Computed values

At the HSEsol level, K3Ag3P2 (R-3m, #166) shows a calculated E_g^dir of 1.75 eV, a density of 4.02 g/cm³ and an energy relative to the most stable decomposition products of -47 meV/atom.

At the HSE06 level, BaZr(BO3)2 (R-3c) shows a calculated E_g^dir of 6.04 eV.

According to r2SCAN, Li6GeO (R-3m) has a calculated E_g^dir of 0.46 eV.

According to HSE06, Cs2CuPaS4 (Fddd) has a calculated E_g^dir of 2.36 eV.

According to r2SCAN, KLaTc2O6 (P4/mmm, #123) has a calculated E_g^dir of 1.71 eV.

At the HSE06 level, TlLuF4 (P3121, #152) shows a calculated E_g^dir of 5.65 eV, a calculated band gap in the presence of spin-orbit coupling of 5.41 eV, a density of 7.44 g/cm³ and an energy relative to the most stable decomposition products of 8 meV/atom.

According to r2SCAN+U, NaFeO2 (P213, #198) has a calculated E_g^dir of 3.08 eV.

According to r2SCAN, FeS (I-4m2, #119) has a calculated E_g^dir of 0.43 eV. Measurements on FeS (P-62c) find a band gap of 0.1 eV (p-type).

According to PBE, BeCO3 (P3121, #152) has a calculated E_g^dir of 5.99 eV.

According to HSE06, Si5TeO12 (C2) has a calculated E_g^dir of 5.96 eV.

At the HSE06 level, Sr3Cu2O4 (Amm2, #38) shows a calculated E_g^dir of 3.04 eV.

At the HSE06 level, BaTb2NiO5 (Immm, #71) (remark: 4f levels left out) shows a calculated E_g^dir of 3.76 eV.